Simulation summary

LiAg2Cd (Fm-3m), on the lattice of MgAg2Cd
functional: PBE
DOS within ~0.2 eV of E_F: 0.304 states/eV per atom
Fermi velocity averaged over the Fermi surface: 11.77 10⁵ m/s

In2O (indium suboxide) (Pn-3m)
functional: LDA
DOS within ~0.2 eV of E_F: 0.518 states/eV per atom
elastic constant C44: -12.24 GPa